Simulation summary

Within HSE06, a Nb dopant on a Si site in Mg₂SiO₄ (Cmc2₁, no. 36) (1 out of 6) is found to have a calculated widest band gap in the vicinity of the Fermi level of 2.822 eV, a calculated highest occupied to lowest unoccupied eigenvalue gap of 2.822 eV and a total magnetic moment per cell of 1 μB. As measured, undoped Mg2SiO4 (forsterite, Pnma) has an optical gap of 7.5 eV (single crystal, onset of absorption, possibly excitonic, band gap may be higher, optical transmission). Within r²SCAN+rVV10, a sheet of Mn2Ga2Se5 (P-3m1) (2 layers) (remark: not the ground state) is found to have a workfunction of 4.1 eV. Within r2SCAN, Fe₆CoNi₃ (P4mm, no. 99) is found to have a cell parameter a of 2.502 Å and a cell length c of 18.18 Å. Within HSE06, Sc₂InS (R3m, no. 160) (remark: doubtful: it includes the strain energy of another functional's geometry) is found to have a formation enthalpy of -1.3 eV/atom. Within r2SCAN, a neutral Al-site vacancy (site 3 of 4) in ordered Ba₀.₂₅Ca₀.₇₅Al₂ (R3m, no. 160) (48-atom supercell, elemental reference states) is found to have an energy of formation of 1.2 eV. Within r²SCAN+rVV10, Ag substituting for Ge in Zr3GeO8 (I-42m) (1 in 4) is found to have a substitutional energy of 8.3 eV. A Sb dopant on a Si site (site 2 of 3) in Fe₁₁Si₅ (Pm3̄m, no. 221) (20% Sb-doped) was studied in PBEsol+DMFT, where its maximum long-time d-shell magnetic moment in the paramagnetic phase equals 2.455 μB and its max. instantaneous d moment equals 2.678 μB. Cs₂SnBr₃ClI₂ (Fmm2, no. 42) was studied in rSCAN, where its calculated bandgap energy equals 1.4 eV.